Ba₂Sc₂(B₂O₅)(BO₃)₂ [C2/c] by r²SCAN → single-axis rms displacement u_rms (Ba, 0 K) 0.039 Å, single-axis rms displacement u_rms (Sc, 0 K) 0.042 Å, single-axis rms displacement u_rms (B, 0 K) 0.053 Å, single-axis rms displacement u_rms (O, 0 K) 0.061 Å